At the r2SCAN-D4//ωB97X-D3(BJ) level, gaseous InI (name: indium monoiodide) (remark: not checked against measurements) shows a vertical ionization potential of 8.68 eV and an adiabatic EA of 0.77 eV.
At the r2SCAN-D4//ωB97X-D3(BJ) level, gaseous ReO(NMe2) (name: (dimethylamido)oxorhenium) (remark: not checked against measurements) shows a vertical ionization potential of 7.18 eV, an ionization energy (adiabatic) of 7.14 eV, a vertical electron affinity (VEA) of 0.93 eV, an adiabatic EA of 1.14 eV and an anion vertical electron detachment energy (VEDE) of 1.40 eV.
According to ωB97M-V//ωB97X-D3(BJ), gaseous Fe(CO)3(PH3) (name: tricarbonyl(phosphine)iron) (remark: not checked against measurements; a ground state's spin is unsure) has a vertical ionization potential of 7.17 eV, an ionization energy (adiabatic) of 6.54 eV and a vertical electron affinity (VEA) of 0.78 eV.
At the r2SCAN-D4//ωB97X-D3(BJ) level, gaseous RhCl (name: rhodium monochloride) (remark: not checked against measurements) shows a vertical ionization potential of 8.88 eV, an ionization energy (adiabatic) of 8.78 eV, a vertical electron affinity (VEA) of 1.57 eV, an adiabatic EA of 1.64 eV and an anion vertical electron detachment energy (VEDE) of 1.66 eV.
According to ωB97M-V//ωB97X-D3(BJ), gaseous SiH3F (name: fluorosilane) has a vertical ionization potential of 12.65 eV.
At the ωB97M-V//ωB97X-D3(BJ) level, gaseous WOCl4(NCMe) (name: (acetonitrile)tetrachlorooxotungsten) (remark: not checked against measurements) shows a vertical ionization potential of 10.48 eV, an ionization energy (adiabatic) of 9.54 eV, a vertical electron affinity (VEA) of 2.96 eV, an adiabatic electron affinity (anion is a weakly bound complex of fragments) of 3.59 eV and a vertical detachment energy (VDE) of the anion as a loosely bound fragment complex of 4.46 eV.
According to PBE0-D3(BJ)//ωB97X-D3(BJ), gaseous CFBr2I (name: dibromofluoroiodomethane) has a vertical ionization potential of 9.57 eV and an ionization energy (adiabatic) of 9.49 eV.
According to CCSD(T)//ωB97X-D3(BJ), gaseous BH3(PH3) (name: trihydrido(phosphine)boron) (remark: not checked against measurements) has a vertical ionization potential of 11.26 eV and an ionization energy (adiabatic) of 9.53 eV.
According to CCSD(T)//ωB97X-D3(BJ), gaseous HfOI (name: iodooxohafnium) (remark: not checked against measurements) has a vertical ionization potential of 7.43 eV, an ionization energy (adiabatic) of 7.42 eV and an adiabatic EA of 2.20 eV.
At the PBE0-D3(BJ)//ωB97X-D3(BJ) level, gaseous B(OH2) (name: aquaboron) (remark: not checked against measurements; the neutral has a lower form) shows a vertical ionization potential of 6.70 eV, an ionization energy (adiabatic) of 6.42 eV and an adiabatic electron affinity (anion is a weakly bound complex of fragments) of 5.48 eV.
At the PBE0-D3(BJ)//ωB97X-D3(BJ) level, gaseous GeH2(SMe2) (name: (dimethyl sulfide)dihydridogermanium) (remark: not checked against measurements) shows a vertical ionization potential of 7.78 eV, an ionization energy (adiabatic) of 7.13 eV, an adiabatic electron affinity (anion is a weakly bound complex of fragments) of 0.37 eV and a vertical detachment energy (VDE) of the anion as a loosely bound fragment complex of 1.44 eV.
According to ωB97M-V//ωB97X-D3(BJ), gaseous S2 (name: disulfur) (remark: not checked against measurements) has a vertical ionization potential of 9.43 eV, a vertical electron affinity (VEA) of 1.48 eV and an anion vertical electron detachment energy (VEDE) of 1.82 eV.
At the r2SCAN-D4//ωB97X-D3(BJ) level, gaseous Ru(C2H4)(CO)3 (name: tricarbonyl(ethylene)ruthenium) (remark: not checked against measurements) shows a vertical ionization potential of 8.18 eV, an ionization energy (adiabatic) of 7.49 eV, a vertical electron affinity (VEA) of 0.94 eV, an adiabatic EA of 1.79 eV and an anion vertical electron detachment energy (VEDE) of 2.32 eV.
According to B2GP-PLYP-D3(BJ)//ωB97X-D3(BJ), gaseous BCl(NH2) (name: amidochloroboron) (remark: not checked against measurements) has a vertical ionization potential of 8.34 eV, an ionization energy (adiabatic) of 6.80 eV, a vertical electron affinity (VEA) of 0.20 eV, an adiabatic EA of 0.57 eV and an anion vertical electron detachment energy (VEDE) of 1.18 eV.
At the r2SCAN-D4//ωB97X-D3(BJ) level, gaseous RuMe4 (name: tetramethylruthenium) (remark: not checked against measurements) shows a vertical ionization potential of 7.25 eV, an ionization energy (adiabatic) of 7.17 eV, an adiabatic EA of 0.14 eV and an anion vertical electron detachment energy (VEDE) of 1.28 eV.
At the r2SCAN-D4//ωB97X-D3(BJ) level, gaseous Me-amd (name: the neutral radical of the N,N'-dimethylacetamidinato ligand) (remark: not checked against measurements) shows a vertical ionization potential of 8.95 eV, an AIE (cation rearranges) of 8.26 eV, a vertical electron affinity (VEA) of 1.36 eV and an anion vertical electron detachment energy (VEDE) of 1.69 eV.
At the B2GP-PLYP-D3(BJ)//ωB97X-D3(BJ) level, gaseous RhCp(PH3) (name: (cyclopentadienyl)(phosphine)rhodium) (remark: not checked against measurements; a ground state's spin is unsure) shows a vertical ionization potential of 6.35 eV, an ionization energy (adiabatic) of 5.99 eV, a vertical electron affinity (VEA) of 0.92 eV and an adiabatic EA of 1.19 eV.
According to CCSD(T)//ωB97X-D3(BJ), gaseous SiCl(SH) (name: chloro(sulfanyl)silicon) (remark: not checked against measurements) has a vertical ionization potential of 9.50 eV, an ionization energy (adiabatic) of 9.10 eV, a vertical electron affinity (VEA) of 0.63 eV, an adiabatic EA of 0.95 eV and an anion vertical electron detachment energy (VEDE) of 1.50 eV.
At the r2SCAN-D4//ωB97X-D3(BJ) level, gaseous RuH(PF3)4 (name: hydridotetrakis(trifluorophosphine)ruthenium) (remark: not checked against measurements) shows a vertical ionization potential of 8.02 eV, an ionization energy (adiabatic) of 7.30 eV, a vertical electron affinity (VEA) of 2.29 eV, an adiabatic EA of 3.35 eV and an anion vertical electron detachment energy (VEDE) of 4.46 eV.
According to CCSD(T)//ωB97X-D3(BJ), gaseous FeF(CO) (name: carbonylfluoroiron) (remark: not checked against measurements; not a one-electron transition, so may not be a spectrum's first strong band) has a vertical ionization potential of 8.72 eV.
At the PBE0-D3(BJ)//ωB97X-D3(BJ) level, gaseous Al(OH)3 (name: trihydroxoaluminium) (remark: not checked against measurements) shows a vertical ionization potential of 11.38 eV and an ionization energy (adiabatic) of 10.70 eV.
According to B2GP-PLYP-D3(BJ)//ωB97X-D3(BJ), gaseous MoCp2Cl (name: chlorobis(cyclopentadienyl)molybdenum) (remark: not checked against measurements) has a vertical ionization potential of 6.31 eV, a vertical electron affinity (VEA) of 0.78 eV, an adiabatic EA of 1.20 eV and an anion vertical electron detachment energy (VEDE) of 1.49 eV.
According to B2GP-PLYP-D3(BJ)//ωB97X-D3(BJ), gaseous TiClBr3 (name: tribromochlorotitanium) has a vertical ionization potential of 10.58 eV.
According to CCSD(T)//ωB97X-D3(BJ), gaseous AuCl(C2H4) (name: chloro(ethylene)gold) (remark: not checked against measurements) has a vertical ionization potential of 9.78 eV, an ionization energy (adiabatic) of 9.74 eV, a vertical electron affinity (VEA) of 0.05 eV, an adiabatic EA of 0.82 eV and an anion vertical electron detachment energy (VEDE) of 2.18 eV.
According to CCSD(T)//ωB97X-D3(BJ), gaseous BMe2F (name: fluorodimethylborane) has a vertical ionization potential of 11.40 eV and an ionization energy (adiabatic) of 10.52 eV.
At the ωB97M-V//ωB97X-D3(BJ) level, gaseous Te(OH)(OiPr) (name: hydroxo(isopropoxo)tellurium) (remark: not checked against measurements) shows a vertical ionization potential of 8.29 eV, an ionization energy (adiabatic) of 7.92 eV, an adiabatic EA of 1.10 eV and an anion vertical electron detachment energy (VEDE) of 2.80 eV.
According to ωB97M-V//ωB97X-D3(BJ), gaseous ScCl2Br (name: bromodichloroscandium) (remark: not checked against measurements) has a vertical ionization potential of 11.02 eV, an ionization energy (adiabatic) of 10.45 eV, a vertical electron affinity (VEA) of 1.70 eV, an adiabatic EA of 2.00 eV and an anion vertical electron detachment energy (VEDE) of 2.26 eV.
At the r2SCAN-D4//ωB97X-D3(BJ) level, gaseous ZrOBr2 (name: dibromooxozirconium) (remark: not checked against measurements) shows a vertical ionization potential of 10.24 eV, an ionization energy (adiabatic) of 9.90 eV, a vertical electron affinity (VEA) of 2.02 eV, an adiabatic EA of 2.21 eV and an anion vertical electron detachment energy (VEDE) of 2.29 eV.
At the PBE0-D3(BJ)//ωB97X-D3(BJ) level, gaseous GeH2(OMe)2 (name: dimethoxygermane) (remark: not checked against measurements) shows a vertical ionization potential of 9.87 eV and an ionization energy (adiabatic) of 9.33 eV.
At the r2SCAN-D4//ωB97X-D3(BJ) level, gaseous AsO2F (name: fluorodioxoarsenic) (remark: not checked against measurements) shows a vertical ionization potential of 12.33 eV, an ionization energy (adiabatic) of 12.09 eV, a vertical electron affinity (VEA) of 1.36 eV, an adiabatic EA of 3.00 eV and an anion vertical electron detachment energy (VEDE) of 3.89 eV.
At the PBE0-D3(BJ)//ωB97X-D3(BJ) level, gaseous RhClBr (name: bromochlororhodium) (remark: not checked against measurements) shows a vertical ionization potential of 9.73 eV, a vertical electron affinity (VEA) of 3.15 eV, an adiabatic EA of 3.24 eV and an anion vertical electron detachment energy (VEDE) of 3.36 eV.
According to ωB97M-V//ωB97X-D3(BJ), gaseous Mo(NH2) (name: amidomolybdenum) (remark: not checked against measurements; a structure keeps a stray imaginary mode) has a vertical ionization potential of 6.81 eV, an ionization energy (adiabatic) of 6.75 eV, a vertical electron affinity (VEA) of 0.57 eV and an adiabatic EA of 0.61 eV.